Simulation summary

Within r2SCAN+rVV10 with HSE06 band edges, the wurtzite-type ZnO (11−20)/Fe (110) interface is found to have an n-SBH of -0.0433 eV. Within r2SCAN+rVV10 with HSE06 band edges, a TiO (20-1) [C2/m]/MgO (100) [Fm-3m] stack (remark: this method failed a lab check: a barrier's change between two metals on one substrate) is found to have an n-SBH of 1.36 eV and a p-SBH of 5.33 eV.